crystal, space group, functional, net spin moment [μB/atom]
calcium magnesium nitride, P-3m1, DFT-r2SCAN, 0.0
MgN3Ta4, P-3, DFT-r2SCAN, 0.0
Al4Ga2NbZr, P4mm, DFT-r2SCAN, 0.0
barium yttrium tantalate, I4/m, DFT-r2SCAN, 0.0
zirconium trialuminide, P63/mmc, DFT-r2SCAN, 0.0
CoNiSi4, R-3m, DFT-r2SCAN, 0.0
MgNZr3, Pm-3m, DFT-r2SCAN, 0.0
B3Y, Amm2, DFT-r2SCAN, 0.0
CuHf6Sn2, P-62m, r2SCAN+rVV10, 0.0
KTO, Pm-3m, DFT-r2SCAN, 0.0